Calculated properties

DD-r2SCANH gives LiAl$_{7}$Si$_{2}$N$_{10}$ (P2$_{1}$, #4) a computed E$_{gap}$ of 6.42 eV.
HSE06 predicts that Li2MgCl4 (Cmmm) has a computed E$_{gap}$ of 7.29 eV.
HSE06 gives LiP (P3$_{2}$21, #154) a computed E$_{gap}$ of 0.63 eV.
HSE06 predicts that Tl$_{2}$CaF$_{4}$ (Pbca, #61) has a computed E$_{gap}$ of 4.79 eV.
HSE06 gives 2H-LiNbS$_{2}$ (P6$_{3}$/mmc, #194) a computed E$_{gap}$ of 1.15 eV.
DD-r2SCANH with spin-orbit coupling predicts that Zr2Te4O11Cl2 (P-1) has a computed E$_{gap}$ of 4.98 eV.
PBE predicts that Li$_{2}$Pd$_{2}$Sn (R$\bar{3}$m, #166) has a computed E$_{gap}$ of 0.00 eV.
HSE06 gives AgTiO(BO$_{3}$) (P6$_{3}$, #173) a computed E$_{gap}$ of 4.17 eV.